First-principles data

According to GGA-PBEsol, Mg-for-Cu substitution at the (112)[1-10] symmetric tilt grain boundary in the θ phase CuAl2 (one solute per 0.83 nm² of boundary area) (remark: not checked against measurements; the fracture surfaces are metastable) has a Rice-Wang change in work of separation per solute atom, solute at its most stable site on either fracture surface (negative if embrittling) of -0.69 eV.

According to RPBE on r2SCAN geometries, Rh-site Ir (IrRh) in RhSi (space group No. 62) (remark: not checked against measurements) has a heat of solution of iridium (references: bulk Ir and bulk Rh) of 0.20 eV.

At the DD-r2SCAN level, a vacancy of O next to a vacancy of Si in Si2N2O (space group Cmc21) (in its lowest form at each charge) (remark: the spin is unsure; the supercell may bias an open shell's anisotropy; not checked against measurements) shows a minimum principal component of the elastic dipole tensor for q = 0 (positive = expansive) of -1.3 eV, a middle principal value of the elastic dipole tensor Pij at q = 0 (positive = expands the crystal) of 3.7 eV and an elastic dipole tensor, max. principal value (q = 0, > 0 for expansion) of 4.5 eV.

At the harmonic transition-state theory on r2SCAN+rVV10//rev-vdW-DF2 level, the elementary step Ir(CH2CHCH2)3* → Ir(CH2CHCH2)2(CH2CHCH)* + H* on H-covered Ir(211) with 5.5 preadsorbed H atoms per nm² (slab area 1.82 × 10⁻¹⁴ cm² per cell) (remark: the same calculation in rev-vdW-DF2 missed its lab check on clean surfaces' barriers; the barrier may be too high, as the path starts above the reactants' lowest state; any barrier to entering the layer is left out; may be too fast, as any rise to the separated fragments isn't counted) shows a log10(sr) at 300 °C, with sr the reactive sticking coefficient without blocking by the layer of 0.0.

At the r2SCAN+rVV10 level, a wurtzite Al0.67Sc0.33N(0001) thin-film capacitor with its top and bottom Mo(110) electrodes shorted together (8 cation planes thick, ordered alloy with zigzag chains of the rarer cation, bcc Mo strained to fit the film, abrupt single-domain model, polarized from bottom to top, with one N vacancy in the outermost layer at the top interface, one per 83 Å², neutral cell, planes counted from the interface that the polarization points away from) (remark: not checked against measurements) shows a band shift due to the defect at cation plane 1, relative to EF of -0.01 eV, a band shift due to the defect at cation plane 2, relative to EF of -0.04 eV, a band shift due to the defect at cation plane 3, relative to EF of -0.08 eV, a band shift due to the defect at cation plane 4, relative to EF of -0.13 eV, a band shift due to the defect at cation plane 5, relative to EF of -0.19 eV and a band shift due to the defect at cation plane 6, relative to EF of -0.21 eV.

According to r2SCAN+rVV10, a surface Ga atom (bonded to H and 3 O; 0.1 Å above the adsorbate-free surface's top heavy atom) beside reacted H2 (split into H (on Ga) and H (on O)) on clean β-Ga2O3(010) surface (adsorption density 0.73 nm⁻²) (remark: the surface is metastable, as it has a lower form; other products may be lower) has a length of the Ga–H bond of 1.56 Å, a minimum Ga–O bond length of 1.79 Å and a max. Ga-O bond distance of 1.94 Å.

At the harmonic transition-state theory on optB88-vdW//rev-vdW-DF2 level, the reaction Rh(acac)(cod)* → Rh(cyclo[CH2CH2CHCHCH2CHCHCH])(acac)* + H* on Rh(211) precovered with 5.6 CH3 per nm² (1.78 nm² cell, acac: acetylacetonate, cod: 1,5-cyclooctadiene) (remark: the same calculation in rev-vdW-DF2 missed its lab check on clean surfaces' barriers; may be too fast, as any rise to the separated fragments isn't counted) shows a log10 of the rate constant of the forward reaction in s⁻¹ at 200 °C of 0.2, a log10 of the rate constant of the forward reaction in s⁻¹ at 300 °C of 2.3, a log10 of the rate constant of the forward reaction in s⁻¹ at 400 °C of 3.8 and a log10(sr) at 300 °C, with sr the reactive sticking coefficient without blocking by the layer of -7.6.

At the RPBE on rescaled r2SCAN geometries level, an extra H atom in amorphous Ta50C25N25 (mean over cells, most stable site half filled in equilibrium with ideal H2 gas) (remark: not checked against measurements; a cell of the glass isn't fully settled; a learned potential made the glass) shows a base-10 logarithm of the gas pressure in bar at 25 °C of -2.5, a base-10 logarithm of the gas pressure in bar at 100 °C of -0.6 and a base-10 logarithm of the gas pressure in bar at 400 °C of 2.8.

At the HSE06-D3(BJ) on r2SCAN+rVV10 geometries level, a parallel bilayer of CdI2-type ZnCl2 in AbC BcA stacking (sites lettered from the bottom, anions in capitals) (remark: not checked against measurements; sensitive to the layer spacing, which this method didn't relax) shows an energy difference ΔE from the AbC AbC configuration of 1.31 meV per unit cell.

At the PBEsol ΔSCF on r2SCAN geometries level, O-site F adjacent to Y-site Si (FO–SiY) in cubic Y2O3 (charge 0, on the Y site with 6 O at 2.25 to 2.33 Å, atom: Si with 3 O at 1.70 to 1.71 Å and 3 Y at 2.90 to 3.01 Å, part of the defect) (remark: such values missed their lab check; the frozen core may make Si's shifts 10 to 20% too large) shows a ΔEB(Si 2p) relative to Si_Y (q = +1) of -1.48 eV.

At the detailed balance with unit sticking on rev-vdW-DF2 level, SiH3OC(CH3)(CHC(CH3)(O)) adsorbed on Ni/Si-terminated NiSi(010) (axes b < a < c) (remark: this method missed its lab check on binding energies; a lower, chelated state may have been missed) shows a log10 of the desorption rate constant in s⁻¹ at 200 °C of -11.8, a log10 of the desorption rate constant in s⁻¹ at 300 °C of -6.0 and a log10 of the desorption rate constant in s⁻¹ at 400 °C of -1.9.

According to HSE06 on r2SCAN geometries, an O atom (neighbours Ga at 2.01 Å (which has 5 O), Ga at 2.02 Å (5 O), In at 2.22 Å (6 O), In at 2.25 Å (4 O); 4.38 Å from the defect) at an O vacancy holding one H (charge 0; as H on metal; the missing O was bonded to 1 In and 2 Ga; nearest metals In at 2.1 Å, Ga at 2.1 Å, Ga at 2.2 Å, Ga at 3.1 Å and In at 3.4 Å) in amorphous In-Ga mixed oxide with a molar In-to-Ga ratio of 1:1 (remark: not checked against measurements; a learned potential made the glass; this form is never the stable one in HSE06) has a ¹⁷O isotropic hyperfine coupling constant of -43.6 MHz, a principal value of A(¹⁷O) with the smallest magnitude of -33.0 MHz, an intermediate-magnitude ¹⁷O A-tensor principal component of -33.1 MHz and a principal ¹⁷O HFCC (largest in magnitude) of -64.6 MHz.

According to r2SCAN+rVV10 on rescaled r2SCAN geometries, S hopping between interstitial positions in ZrN (space group No. 225) (stable configuration: substitutional S on the N sublattice plus the ejected N atom) (remark: not checked against measurements; the lowest interstitial has a host atom off its site, which may take a high barrier to reach; in the undisturbed crystal it would dissolve less, bind to vacancies much more strongly and perhaps move faster; the small cell strains the interstitial, raising its energy; the small cell strains the saddle, raising its energy; a lower path may have been missed) has an Em (3D diffusion, without ZPE) of 3.46 eV and a migration energy Em for three-dimensional diffusion including r2SCAN ZPE of 3.45 eV.

At the PBEsol ΔSCF on r2SCAN+rVV10 geometries level, an F atom (bonded to 2 W of the surface; one of 2 alike) of the adsorbed product of the step WF5* → WF4* + F* (earlier: WF6 dissociates at its bond to F) on clean W(110) (adsorption density 0.88 nm⁻²) (remark: its lab check passed, but had no case like this; the product may have lower forms) shows a F 1s core-level binding energy (CLBE, Fermi-level reference, aligned to one measured peak) of 684.58 eV.

At the r2SCAN with HSE06 band edges level, Ti-site Ag (AgTi) in tetragonal BaTiO3 (space group No. 99) (under the most favourable growth conditions for the dopant, Δμ_Ag = 0 eV and Δμ_Ti = -8.88 eV relative to the elemental phases) (remark: the perfect host is probably unstable at 0 K; not checked against measurements) shows a formation energy in the +1 charge state with the Fermi level at the valence band maximum of 1.86 eV, a formation energy in the 0 charge state with the Fermi level at the valence band maximum of 2.53 eV, a formation energy in the -1 charge state with the Fermi level at the valence band maximum of 3.39 eV, a formation energy in the -2 charge state with the Fermi level at the valence band maximum of 4.71 eV, a formation energy in the -3 charge state with the Fermi level at the valence band maximum of 6.68 eV and an energy of defect formation with the Fermi level at the gap centre of 1.40 eV.

According to r2SCAN on r2SCAN+rVV10 geometries, a free-standing (001) film of 6 cation layers cut from monoclinic (P21/c) ZrO2 (2×1 cell, bare, doped with 2 Sm for Zr and 1 O vacancy per 54 Å² cell, dopants in the outermost cation layer) (remark: not checked against measurements) has an E_sol(Sm), bixbyite Sm2O3 consumed, monoclinic ZrO2 released of -0.148 eV per Sm and a doping-induced change in the vacuum level difference (dopant-side surface minus opposite surface) of -1.38 eV.

At the r2SCAN ΔSCF level, Si-site Mg adjacent to a Si antisite on the N site (MgSi–SiN) in β-Si3N4 (charge +3, on the N site with 3 Si at 1.73 to 1.74 Å, atom: Si with 3 N at 1.71 to 1.76 Å, 1.7 Å from the defect) (remark: such values missed their lab check; the frozen core may make Si's shifts 10 to 20% too large) shows a ΔBE(Si 2p) vs. defect-free bulk of 0.94 eV, an initial-state contribution to the Si 2p core-level shift relative to the perfect crystal of 1.52 eV and a core-hole screening component of the silicon 2p XPS chemical shift vs. the defect-free crystal of -0.58 eV.

At the transition-state theory on PBEsol with r2SCAN+rVV10's prefactor level, a lone Mo adatom on the Ga-alloyed Al(111) surface, with Ga in 25% of top-layer sites (remark: not checked against measurements; the adatom is metastable, as it's lower once it enters or rearranges the surface; functionals disagree on its spin; the added element's arrangement is assumed) shows a site-to-site jump frequency per path along the easiest direction at 25 °C of 150000 s⁻¹, a site-to-site jump frequency per path along the easiest direction at 100 °C of 4.7e+06 s⁻¹, a site-to-site jump frequency per path along the easiest direction at 250 °C of 2.4e+08 s⁻¹ and a site-to-site jump frequency per path along the easiest direction at 400 °C of 2.1e+09 s⁻¹.

According to r2SCAN+rVV10, a surface O atom (bonded to 2 Ti, and to Si of the adsorbate; 0.7 Å below the adsorbate-free surface's top heavy atom) beside intact adsorbed SiCl4 on surface-hydroxylated anatase TiO2(001) (4.7 OH_t/nm²) (adsorption density 0.78 nm⁻²) (remark: the real surface's full reconstruction is left out) has a minimum O–Ti bond length of 2.05 Å, a max. O-Ti bond distance of 2.14 Å and a r(O_surf–Si_ads) of 1.65 Å.

At the r²SCAN level, an O atom (bonded to 1 In, 1 Ga and 1 Zn; 3.11 Å from the defect) at an O vacancy holding one H (charge +1; as H on metal; the missing O was bonded to 2 In, 1 Ga and 1 Zn; nearest metals Ga at 2.1 Å, In at 2.2 Å, Zn at 2.3 Å, In at 2.9 Å and Ga at 3.5 Å) in non-crystalline In–Ga–Zn oxide with [In]:[Ga]:[Zn] = 2:3:1 (remark: not checked against measurements; a learned potential made the glass; without the cell's charged background, about 0.2 eV higher per unit of positive charge; with the core hole its sign may differ) shows an initial-state contribution to the O 1s binding energy shift from the average over O atoms in the defect-free film of -0.97 eV and an O 1s binding energy shift without final-state effects, relative to the same atom in the absence of the defect of 0.03 eV.

At the r2SCAN+rVV10 level, layered hexagonal (held flat) GaN with Zn on 8.33% of the cation sites and Ge on 8.33% of the cation sites (stress-free, one quasi-random Ga40Zn4Ge4N48 cell) shows an effective coordination number of gallium of 3.5, a mean interatomic distance from Ga to its bonded neighbors of 1.939 Å, an effective coordination number of zinc of 3.2, a mean interatomic distance from Zn to its bonded neighbors of 1.976 Å, an effective coordination number of germanium of 4.1 and a mean interatomic distance from Ge to its bonded neighbors of 1.912 Å.

At the PBE0-D3(BJ)//ωB97X-D3(BJ) level, the gas-phase ligand exchange MoCp2Cl2 + Si2H6 → MoHCp2Cl + SiH3SiH2Cl (remark: not checked against measurements) shows an activation enthalpy ΔH‡ at 298 K for the singlet pathway from isolated reactants of 125.5 kJ/mol.

According to DD-PBE0 on HSE06 geometries, Cr on La's site in hexagonal La2O3 (space group P-3m1) (charge 0, spin 3/2, about Cs symmetry, nucleus: La with 7 O at 2.37 to 2.78 Å, 3.9 Å from the atom with the most spin, mean of 2 alike) has a site spin magnetisation (Voronoi-cell integration) of 0.001 electrons.

At the r2SCAN+rVV10 level, the band of the scissor of CH2 bonded to C and N (mixed with the antisymmetric deformation of CH3 bonded to C; antisymmetric deformation of CH3 bonded to N; 3 modes per cell) at the reacting site after the step O-H* + Hf(NEtMe)4 → O-Hf(NEtMe)3* + HNEtMe on Ge(100)-(2×1):H,OH (one of each per dimer, OH at the same end of every dimer in a row) (computational cell 1.3 nm² in area) (remark: not checked against measurements; the product may have lower forms) shows an IR intensity per cell with the field normal to the surface of 1.1 km/mol.

According to r²SCAN, MgZnO2 in space group Pmc2₁ doped to 1.3×10²¹ cm⁻³ with Si on the Zn sublattice (6.25% of sites) (ordered alloy, neutral dopants in a periodic supercell, undoped r2SCAN lattice parameters, without SOC) (remark: not checked against measurements) has a free-electron count per dopant of 2.

According to r2SCAN+rVV10, the reaction ZnBr* + F* + HBr(g) → ZnBr2* + HF(g) at the added Zn atom (originally bonded to 5 F) on ZnF2(110) slab with one more ZnF2 unit (periodic surface cell, 1.65 nm² in area) (remark: not checked against measurements) has a reaction energy of the ligand's uptake of -0.42 eV.

At the GGA-PBEsol level, a rutile TiO2 supercell (16 formula units) with 2 In and 1 W substituting for Ti atoms (most stable of the configurations tested, unstressed P1 structure, axes as in ideal rutile with a ≤ b) (remark: not checked against measurements; the rutile cell can't hold a distortion that may lower it) shows a cell length a of 4.642 Å, a unit cell parameter b of 4.655 Å, a c of 2.990 Å, a V_cell/Z of 32.30 Å³ and a maximum deviation from 90° of the angles between lattice vectors of 0.8 degrees.

According to GGA-PBEsol, Re2 cluster adsorbed on monolayer WS2 (lowest-energy structure found, unreacted with the surface) (remark: the same calculation in r2SCAN+rVV10 missed its lab check; rests on an intact structure that is metastable against reacting with the surface) has an energy per atom relative to the bulk metal of 5.17 eV and an average binding energy per atom of the supported cluster, free-atom reference (positive = bound) of 3.62 eV.

At the DD-r2SCAN level, B-site Ni (NiB) in BN (space group No. 216) (total magnetic moment 2 μB for q = -1 and 1 μB for q = -2) (remark: such values missed their lab check) shows a vertical emission energy for radiative capture of an electron by the defect in charge state -1 of 0.46 eV, a vertical electron photoionization energy of the defect in charge state -2 of 1.39 eV, a photon energy of vertical emission on hole capture at charge -2, if radiative of 5.28 eV and a Franck-Condon photoionization energy for hole release from charge -1 of 6.22 eV.

According to r2SCAN on HSE06 geometries, O on P's site next to S on P's site in zinc-blende GaP (space group F-43m) (charge +1, spin 1/2, about Cs symmetry, nucleus: Ga with 2 P at 2.37 Å and 1 S at 2.46 Å, with the most spin) (remark: this charge is never the stable one; the isotropic part lacks core polarization; in a test radical the isotropic part was over 25% off the all-electron value) has a Fermi contact term for ⁶⁹Ga of 2571 MHz and a Ga-69 dipolar hyperfine constant A_dip (A∥ = A_iso + 2A_dip) of 79.1 MHz.

At the r2SCAN+rVV10 level, O2 adsorbed on InP(100)-(2×2), ending in P dimers with one H each (non-dissociative adsorption, θ = 0.72 nm⁻²) (remark: not checked against measurements; a bond of the surface opens) shows a ΔE_ads (negative means binding) of -1.44 eV.

According to r²SCAN, a Si interstitial (Si_i) in c-Si (total spin moment of 1 μB in the +1 charge state and 0 μB in the 0 charge state, with a metastable structure in the 0 charge state) (remark: one charge is never the lowest (negative U)) has a ΔQ (+1/0) of 3.94 amu^½ Å and a maximum atomic displacement between charge states +1 and 0 of 0.69 Å.